Calculated properties

hydroxylated monoclinic ZrO2(-111), with 4.5 bridging OH per nm², surface Zr atom (bonded to 6 O, and to O of the adsorbate; 1.3 Å below the adsorbate-free surface's top heavy atom) beside the adsorbed product of the step O-Zr(NMe2)3* + H2O → O-Zr(NMe2)2(OH)* + HNMe2 (earlier: Zr(NMe2)4 binds at O-H and loses NMe2 as HNMe2), coverage 0.75 per nm² by HSE06 ΔSCF on r2SCAN+rVV10 geometries (remark: its lab check passed, but had no case like this; its calibration, in a metal, may not carry over; the product may have lower forms; less sure for a transition metal in a compound) => BE(Zr 3d5/2) relative to E_vac of the surface prior to adsorption (single-line experimental calibration) 186.44 eV